Simulation summary

crystal  symmetry  case  theory  remark  result
low-density a-InGaZnO$_4$ (ρ = 4.75 g/cm³)  -  O atom (bonded to 4 Zn; 3.78 Å from the defect) at interstitial H (charge +1; as a hydroxyl; nearest metals In at 2.6 Å, In at 2.7 Å, Zn at 3.0 Å, Zn at 3.6 Å and Zn at 3.8 Å)  DFT-r2SCAN  not checked against measurements; a learned potential made the glass; without the cell's charged background, about 0.2 eV higher per unit of positive charge; with the core hole its sign may differ  initial-state O 1s binding energy relative to the average for oxygen in the defect-free film -0.40 eV; O 1s binding energy shift in the initial-state approximation, relative to the same atom without the defect -0.01 eV
gaseous RhCp(CO)(PF3)  -  -  ωB97M-V//PBE0-D3(BJ)  -  ground-state multiplicity 1
gaseous TiI4  -  -  ωB97X-D3(BJ)  -  dipole moment μ 0.00 D
Ca$_3$Ni$_4$Ga$_4$  I$\bar{4}$3m  relaxed using the r2SCAN functional  r2SCAN + Boltzmann transport with a constant mean free path  not checked against measurements  orbital contribution to the transverse MR ratio (3-axis avg., B·λ = 100 T·nm) 2.9 %; orbital contribution to the transverse MR ratio (3-axis avg., B·λ = 1000 T·nm) 86 %; orbital Δρ/ρ (B ∥ I, three-axis average, Bℓ = 100 T nm) 1.5 %; orbital Δρ/ρ (B ∥ I, three-axis average, Bℓ = 1000 T nm) 22 %